Calculated properties

[HSE06] tetragonal LuCuOTe (space group P4/nmm, No. 129): θD from elastic constants = 259.5 K
[r2SCAN] orthorhombic InAl4As3Bi2 (space group Imm2, No. 44): E_form = -0.29 eV atom⁻¹
[MS1] tetragonal MnRh2Al3 (space group P4/mmm, No. 123), under biaxial strain of +2% in the (110) plane: volume per atom = 13.3 Å3/atom
[PBEsol] trigonal K2ZnSnBi2 (space group P3m1, No. 156): E_form = -0.21 eV atom⁻¹